Computed values

Calculations on Sn5Pb3Se8 in Cm with rev-vdW-DF2 (remark: doubtful: the cell and its end members may not have kept one structure) yield a SnSe–PbSe mixing energy (Pnma endmembers as reference) of 13.35 meV atom⁻¹. With rev-vdW-DF2, we obtain for PbSe<sub>2</sub>Sn in Pmc2<sub>1</sub>, no. 26 (remark: doubtful: the cell and its end members may not have kept one structure) a SnSe–PbSe mixing energy (Pnma endmembers as reference) of 16.61 meV atom⁻¹.